Calculated properties

one Ga atom on free-standing monolayer 1T-ZrS2 with two S vacancies, one in each face and as close as they can be was studied in r2SCAN+rVV10 (remark: this method missed its lab check; may not be converged; the empty opening is metastable), where its saddle-point energy for passing through, measured from the free-atom limit equals -1.97 eV, its energy relative to bulk Ga at the transition state for passing through equals 1.06 eV and its energy at the through-sheet saddle point with respect to an adatom on the defect-free sheet equals 0.50 eV.
one Cl atom on free-standing graphene with an O-substituted divacancy (4 rim atoms replaced) was studied in rev-vdW-DF2 on r2SCAN+rVV10 geometries (remark: r2SCAN+rVV10 missed the one such barrier measured; bonds of the sheet break open; partly strain, at r2SCAN+rVV10's lattice constant), where its E(TS) − E(sheet) − E(free atom) for passage through the sheet equals 0.68 eV, its energy relative to ½ Cl₂ at the transition state for passing through equals 2.10 eV and its ΔETS (permeation, pristine-sheet adatom reference) equals 1.75 eV.
Within RPBE-D3(0) on r2SCAN+rVV10 geometries, Cl/1H-MoS₂ (one Cl atom, pristine free-standing monolayer) (remark: r2SCAN+rVV10 missed the one such barrier measured; bonds of the sheet break open; new bonds form within the sheet; partly strain, at r2SCAN+rVV10's lattice constant) is found to have an E(TS) − E(sheet) − E(free atom) for passage through the sheet of 7.20 eV and an energy relative to ½ Cl₂ at the transition state for passing through of 8.50 eV.
Within r2SCAN+rVV10, one Zr adatom on unsupported monolayer 1H-MoS₂ with both S sites of one vertical column occupied by O (remark: this method missed its lab check) is found to have a saddle-point energy for passing through, measured from the free-atom limit of -1.52 eV, an energy relative to bulk Zr at the transition state for passing through of 4.44 eV and an energy at the through-sheet saddle point with respect to an adatom on the defect-free sheet of 1.44 eV.